First-principles data

r2SCAN gives gallium-site cerium (CeGa) in IGZO (ZnInGaO4) [R3m] a cerium Bader net charge at a total defect charge of +1 of 2.33 e.